{"compound": "bare Cu(111) versus amorphous Al2O3 with 7.2 OH per nm²", "system": "initial uptake of HfCl4 with no inhibitor, precursor at 10 Pa", "method": "transition-state theory on rev-vdW-DF2//r²SCAN+rVV10 (no better than guessing on published processes)", "remark": "this method missed its lab check on sticking probabilities; first steps on ideal surfaces, not a film's selectivity; one patch of a glass that a learned potential made; the limits are for a further step that takes 1 s or no time; the slab has a lower form; this approach missed its lab check on selectivity; uptake on Al2O3 may be too high", "lower limit of log10 of the uptake-rate ratio Cu(111)/Al2O3 at 150 °C": -8.8, "lower limit of log10 of the uptake-rate ratio Cu(111)/Al2O3 at 250 °C": -10.2, "lower limit of log10 of the uptake-rate ratio Cu(111)/Al2O3 at 350 °C": -11.1, "upper bound for the uptake rate on Cu(111) relative to that on Al2O3, as log10, at 150 °C": 0.0, "upper bound for the uptake rate on Cu(111) relative to that on Al2O3, as log10, at 250 °C": 0.0, "upper bound for the uptake rate on Cu(111) relative to that on Al2O3, as log10, at 350 °C": -0.1}